{"compound": "ordered BaSe0.25Te0.75", "space_group": "Cmmm, orthorhombic", "system": "+1.6% isotropic strain within the (001) plane", "method": "PBEsol", "energy relative to the unstrained cell [meV/atom]": 3.878, "mean in-plane stress, positive in tension [GPa]": 0.947}
{"compound": "LaInS2", "space_group": "R3m", "method": "vdW-DF2", "volume [Å³ per atom]": 32}
{"compound": "NaBaScWO6", "space_group": "F-43m", "method": "r2SCAN", "formation energy [eV per atom]": -3.0}
{"compound": "BaMg2Sb2", "space_group": "I4/mmm, tetragonal", "method": "r2SCAN", "density [g/cm³]": 4.605, "mean distance to the nearest neighbour [Å]": 3.056, "lattice constant a [Å]": 4.572, "lattice constant c [Å]": 14.82, "mean distance from the Sb site to its 4 nearest neighbours [Å]": 2.875, "experiment": "BaMg2Sb2 (Al2CaSi2 type, P-3m1): density = 4.47 g/cm³ (X-ray density)"}
{"compound": "GaAl4P5", "space_group": "R3m", "method": "r2SCAN", "volume [Å³ per atom]": 21}
{"compound": "Ga3NSb2", "space_group": "I-4m2, tetragonal", "system": "constrained to the In3NSb2 lattice", "method": "HSE06", "density of states within about 0.2 eV of the Fermi level [states/eV per atom]": 0.151}
{"compound": "Sc3RuAl3Sn2", "space_group": "P-62m, hexagonal", "method": "r2SCAN", "formation energy [eV per atom]": -0.7}
{"compound": "Ba2LaNbO6", "space_group": "R-3", "method": "PBEsol", "computed smallest direct gap [eV]": 3.306}
{"compound": "InAsO4 (indium arsenate)", "space_group": "I-4, tetragonal", "method": "r2SCAN", "electron effective mass [electron masses]": 0.50}
{"compound": "CaMg2Y3Te3Se3", "space_group": "Cm, monoclinic", "method": "MACE-MPA-0 (machine-learned potential)", "transverse speed of sound in a polycrystal [km/s]": 2.202, "elastic Debye temperature [K]": 246.3}
{"compound": "ordered Cd2Ta0.5Nb0.5N3", "space_group": "C2, monoclinic", "method": "HSE06", "lowest optical phonon at the zone centre (negative if imaginary) [cm⁻¹]": 58.43}
{"compound": "YSe2", "space_group": "C2/m", "method": "r2SCAN", "highest zone-centre vibration of the computed cell [cm⁻¹]": 287.5}
{"compound": "Pb2SeTe", "space_group": "Pmm2", "system": "+2.4% uniaxial strain along [010], other dimensions held", "method": "GFN1-xTB (tight binding)", "remark": "without LO-TO splitting", "highest zone-center phonon [cm⁻¹]": 141}
{"compound": "ordered Fe2Al0.5Ga0.5B2", "space_group": "C2/m, monoclinic", "method": "HSE06", "formation energy [eV per atom]": -0.1}
{"compound": "ordered Na0.5Li1.5BeTe0.5S1.5", "space_group": "Cm, monoclinic", "method": "HISS", "computed band gap [eV]": 4.4}
{"compound": "LuNi4Au", "space_group": "F-43m, cubic", "system": "constrained to the HfNi4Au lattice", "method": "HSE06", "computed band gap [eV]": 0.0}